CF on W(110)
functional: rev-vdW-DF2
shortest bond from adsorbate C to surface W: 2.09 Å
C-F bond length within the adsorbate: 1.37 Å